a-InGaZnO4 (cooling rate 3 K/ps), O atom (bonded to 2 In and 1 Zn at 1.90 to 2.13 Å), pristine structure from quench run 1
functional: r2SCAN meta-GGA
remark: such values missed their lab check; a learned potential made the glass
quadrupole coupling C_Q of ¹⁷O: 6.14 MHz
field-gradient asymmetry η: 0.49